Computed values

Formula  System  Method  Remark  Energy of the activated complex relative to the reactant in the gas phase [eV]
reaction Ru(CH2CHCH2)2(cod)* → Ru(CH2CHCH2)(CH2CHCH)(cod)* + H* on Ru(0001) precovered with 7.5 NH per nm²  1.59 nm² cell, cod: 1,5-cyclooctadiene  rev-vdW-DF2  this method missed its lab check on clean surfaces' barriers; the layer has a lower arrangement that the search missed; any barrier to entering the layer is left out  -0.61
H₂O(ads) → OH(ads) + H(ads) on Mo(110) at a CO precoverage of 12.5 nm⁻²  slab cell with a surface area of 1.12 nm²  r²SCAN+rVV10//rev-vdW-DF2  the same calculation in rev-vdW-DF2 missed its lab check on clean surfaces' barriers; any barrier to entering the layer is left out  -0.24
*O₃ → *O₂ + *O on Ir(111) predosed with oxygen to 9.7 atoms nm⁻²  slab cell with a surface area of 1.03 nm²  optB88-vdW//rev-vdW-DF2  the same calculation in rev-vdW-DF2 missed its lab check on clean surfaces' barriers; the layer rearranges into a higher form than its reference, and a lower one may exist; the search may have missed a lower arrangement of the layer; the barrier may be too low, as DFT didn't follow the whole path; any barrier to entering the layer is left out  -1.61